| Crystal | Symmetry | System | Method | Remark | Result |
|---|---|---|---|---|---|
| SrCo2Ga3 | Cmcm | neutral Co interstitial, 24-atom cell | r2SCAN | - | maximum host-atom displacement Δr_max 1.133 Å |
| NiPtLi12 intermetallic | P2/m, no. 10 | - | MS-PBEl | doubtful: it includes the strain energy of another functional's geometry | E_mix (ref. NiLi6 and PtLi6, both R-3m) 0.125 meV per atom |